Computed values

Calculations on a single Rh adatom at a B-type step on Rh(111) with 50% Sn in the edge row, at every other site with transition-state theory on RPBE with PBEsol's prefactor (remark: the same calculation in r2SCAN+rVV10 missed its lab check on barriers; the adatom is metastable, as it's lower once it enters or rearranges the surface; the added element's arrangement is assumed) yield a hop frequency per pathway along the bottom of the step at 25 °C of 380 s⁻¹, a hop frequency per pathway along the bottom of the step at 100 °C of 34000 s⁻¹ and a hop frequency per pathway along the bottom of the step at 250 °C of 5.6e+06 s⁻¹. Calculations on a single Sb adatom at an A step (with a square microfacet) of Zn(0001) with transition-state theory on PBEsol with r2SCAN+rVV10's prefactor (remark: the same calculation in r2SCAN+rVV10 missed its lab check on barriers) yield a hop frequency per pathway along the bottom of the step at 25 °C of 7100 s⁻¹, a hop frequency per pathway along the bottom of the step at 100 °C of 380000 s⁻¹, a hop frequency per pathway along the bottom of the step at 250 °C of 3.5e+07 s⁻¹ and a hop frequency per pathway along the bottom of the step at 400 °C of 4.3e+08 s⁻¹.